First-principles data

- HfO2 (space group P42/nmc, #137), -3.6% equibiaxial strain in (001), other strain components zero: HSE06@PBE theoretical bandgap 6.18 eV [measured: unstrained HfO2 (monoclinic, P21/c): band gap = 5.7 eV]
- BiIn2GaSe6 (space group R3, #146), [11-20]–[0001] shear strain: +5.4%: PBE0@PBE theoretical bandgap 1.70 eV
- CsCl-type RbCl: GW (G0W0@LDA) theoretical bandgap 7.78 eV [measured: RbCl (Fm-3m): band gap = 8.29 eV]
- Na5PF2 (space group P4/mmm), at 3 GPa: PBE+D4 theoretical bandgap 0.00 eV